Simulation summary

Ba2CuO4 (No. 139)
functional: r2SCAN+D3(BJ)-ATM
cell volume per atom: 14.7 Å3/atom

Co5Si3 (No. 193), point defect Vac_Co^{0} (15-fold site), 32-atom cell
functional: LDA
density of states within about 0.4 eV of the Fermi energy: 1.010 states/eV per atom
degree of spin polarisation around E_F: -24.33 %
total spin moment per cell: 6.896 Bohr magnetons
highest spin moment of any atom: 0.589 Bohr magnetons

Mg2HfFeRh4 (No. 123)
functional: PBEsol+DMFT
calculated bandgap energy: 0.00 eV

HfZrN2O (No. 107), point defect Vac_Zr^{0}, 25-atom cell
functional: DD-r2SCANH
calculated widest DOS gap near the Fermi level E_F: 1.417 eV
calculated occupied-unoccupied gap: 1.123 eV
total spin moment per cell: 4 Bohr magnetons
highest spin moment of any atom: 0.695 Bohr magnetons